First-principles data

According to GGA-PBEsol, orthorhombic ZrSi<sub>2</sub>O<sub>6</sub> in C222, No. 21 (remark: doubtful) has a harmonic average of the effective mass of holes over crystal directions of 1.959 m_0.
At the r²SCAN level, rhombohedral ordered Sc<sub>0.8</sub>In<sub>0.2</sub>N in R-3m, No. 166 (uniaxially strained by -0.75% along [11-20]) shows a harmonic average of the effective mass of holes over crystal directions of 0.414 m_0, an E<sub>strain</sub> of 0.937 meV/atom and a uniaxial stress (tension positive) of -3.011 GPa.
At the GGA-PBE level, tetragonal WTeMo<sub>2</sub>O<sub>12</sub> in I4mm, No. 107 (under biaxial strain of +3% in the (001) plane) (remark: doubtful) shows a harmonic average of the effective mass of holes over crystal directions of 1.685 m_0.
At the DFT-LDA level, tetragonal Ca<sub>2</sub>AlTaO<sub>6</sub> in I4/m, No. 87 (remark: doubtful) shows a harmonic average of the effective mass of holes over crystal directions of 1.971 m_0.